reaction Ti(CH3CH(CH3)O)3* → Ti(CH3CH(CH3)O)2* + CH3CH(CH3)O* on Si/Ti-terminated C54-TiSi2(131) (axes a < b < c) by r²SCAN+rVV10//rev-vdW-DF2 (remark: the same calculation in rev-vdW-DF2 missed its lab check; the barrier may be too low, as DFT didn't follow the whole path) -> reaction barrier measured from the adsorbed reactant 1.45 eV
acid dissociation [BaF(H2O)7]⁺ ⇌ [BaF(OH)(H2O)4] + 2 H2O + H⁺ in water by ωB97M-V/SMD//B3LYP-D4 with 12 explicit outer waters (remark: this method missed its lab check; the method's mean absolute error on like measurements is 1.6 log units) -> −log₁₀ K_a (T = 25 °C) 17.3, ΔG°_rxn(25 °C) 98.6 kJ/mol
an O vacancy with added 2 H near the interface of Al2O3 on Al0.25Ga0.75N(0001), 0.8 Å into the amorphous Al2O3 from interface 1, the Ga face, (0001), of Al0.25Ga0.75N against Al2O3 by DFT-r2SCAN (remark: one site in one model; the passivant doesn't stay bonded at the defect; not checked against measurements) -> binding energy of 2 H relative to free atoms (positive = bound), in charge state +1 before and after 3.80 eV
a bilayer of H-MoSeTe (Se-Mo-Te from the bottom) in AbA AbA stacking, sites lettered from the bottom, anions in capitals by optB86b-vdW (remark: not checked against measurements) -> dipole potential step (upper vacuum relative to lower vacuum) 1306.9 mV